Simulation summary

- monoclinic GaAl3N2P2 in Pm, monoclinic: HSE06@PBE calculated bandgap 1.47 eV
- orthorhombic ZrSi2O6 in C222, orthorhombic, 4 GPa: DFT (PBEsol) calculated bandgap 5.09 eV
- BaSr2MgGe2O8 in P-3m1: PW91 calculated bandgap 3.76 eV
- tetragonal InGa2As2Sb in I-4m2, tetragonal, +3.6% shear, axes [110] and [001]: DFT (LDA) calculated bandgap 0.00 eV
- orthorhombic FeCoNi2 in Pmma, orthorhombic, at the lattice parameters of FePtNi2: revPBE calculated bandgap 0.00 eV
- orthorhombic Ag2Se in Cmce, orthorhombic: DFT (LDA) calculated bandgap 0.00 eV; vs measured: Ag2Se (phase not stated): band gap = 0.15 eV (298 K, direct)
- rhombohedral BiAgO2 in R-3m, rhombohedral: HSEsol calculated bandgap 1.77 eV
- hexagonal K3Bi in P63/mmc: DFT (PBEsol) calculated bandgap 0.00 eV